Relaxed structures from a DFT study of the aqueous cleavage of the Si-Si bond of SiH3-SiH3 (a cluster model of silicon) by HF2⁻; 6 further explicit waters

They can include metastable forms and fragments. Learned potentials proposed many of the starting structures.

The reactants' complex (2 F, 19 H, 6 O and 2 Si atoms, charge -1, singlet), relaxed in B3LYP-D4 in a continuum of water:
29
pbc="F F F"
Si 1.96 1.027 -0.041
Si 3.364 -0.851 0.064
F -0.672 0.294 -3.154
F -2.242 1.183 -1.735
O -0.66 -2.176 0.379
O 0.277 -0.692 2.479
O 0.412 -1.989 -2.197
O -1.891 1.056 2.295
O -2.915 -0.556 0.238
O -1.603 2.899 0.221
H 2.053 1.819 1.213
H 0.551 0.639 -0.268
H 2.398 1.895 -1.168
H 4.768 -0.426 0.313
H 3.332 -1.588 -1.23
H 2.957 -1.786 1.143
H -1.407 0.718 -2.487
H -1.493 -1.654 0.274
H -0.215 -2.108 -0.497
H 0.225 -1.262 3.26
H 0.019 -1.275 1.718
H 1.375 -1.919 -2.282
H 0.061 -1.145 -2.562
H -1.076 0.513 2.4
H -1.67 1.749 1.632
H -2.663 -0.017 1.024
H -2.721 0.04 -0.52
H -1.78 2.306 -0.549
H -0.745 3.308 0.036

The products' complex (2 F, 19 H, 6 O and 2 Si atoms, charge -1, singlet), relaxed in B3LYP-D4 in a continuum of water:
29
pbc="F F F"
Si 1.225 -1.312 1.341
Si 1.324 3.013 1.864
F 2.142 -2.609 0.49
F 0.31 -0.028 2.179
O -2.079 0.733 1.146
O -0.774 -1.385 -2.36
O 0.451 0.996 -1.954
O 1.078 -3.396 -1.837
O -2.738 -1.406 -0.409
O -1.482 2.574 -0.841
H -0.034 -2.061 1.102
H 2.021 -1.562 2.569
H 1.71 -0.329 0.34
H -0.069 2.99 2.364
H 1.76 4.43 1.742
H 1.409 2.376 0.532
H -0.134 -2.11 -2.171
H -1.206 0.508 1.537
H -1.888 1.427 0.471
H -1.464 -1.448 -1.656
H 1.056 0.846 -1.21
H 2.225 2.325 2.819
H 0.022 0.11 -2.105
H 1.778 -3.397 -2.508
H 1.527 -3.132 -1
H -2.509 -0.647 0.19
H -2.663 -2.194 0.149
H -2.206 2.653 -1.481
H -0.79 2.032 -1.302

An intermediate (2 F, 19 H, 6 O and 2 Si atoms, charge -1, singlet), relaxed in B3LYP-D4 in a continuum of water:
29
pbc="F F F"
Si -0.894 -1.335 1.389
Si 1.062 -2.603 1.668
F -1.014 -1.979 -0.494
F 0.255 0.807 -3.264
O 0.338 2.455 -1.549
O 1.306 -1.02 -1.544
O 1.929 1.18 0.048
O 1.152 1.166 2.741
O -2.062 -0.16 -2.191
O -2.14 2.142 -0.736
H -2.208 -2 1.598
H -0.88 0.01 0.762
H -0.773 -0.78 2.849
H 2.225 -1.708 1.935
H 0.912 -3.461 2.881
H 1.452 -3.503 0.547
H 0.315 1.727 -2.377
H -0.597 2.427 -1.161
H 0.956 2.035 -0.852
H 0.483 -1.434 -1.201
H 0.988 -0.412 -2.249
H 1.755 0.301 -0.369
H 1.624 1.119 0.983
H 0.771 2.033 2.95
H 0.419 0.535 2.894
H -1.258 0.132 -2.679
H -1.731 -0.854 -1.573
H -2.16 1.912 0.206
H -2.223 1.27 -1.21

An intermediate (2 F, 19 H, 6 O and 2 Si atoms, charge -1, singlet), relaxed in B3LYP-D4 in a continuum of water:
29
pbc="F F F"
Si 2.099 2.396 -0.001
Si 0.205 3.001 1.251
F 1.079 2.455 -1.609
F 0.1 -1.49 -3.15
O 1.746 -1.575 0.589
O -0.916 0.766 -1.94
O -0.293 -0.966 2.31
O -1.999 -0.13 0.331
O 0.281 -2.886 -1.24
O -2.206 -2.81 -0.2
H 2.368 0.966 -0.353
H 2.948 3.456 -0.623
H 2.949 2.33 1.306
H -1.095 3.129 0.531
H -0.015 2.039 2.37
H 0.458 4.323 1.903
H 0.19 -2.126 -2.297
H 2.021 -0.716 0.222
H 1.051 -1.347 1.258
H -0.158 1.392 -1.819
H -0.545 -0.006 -2.417
H -0.68 -1.798 2.623
H -0.938 -0.62 1.647
H -1.588 0.247 -0.499
H -2.759 0.435 0.535
H 0.855 -2.412 -0.573
H -0.627 -2.921 -0.83
H -2.24 -1.85 0.036
H -2.29 -3.281 0.642
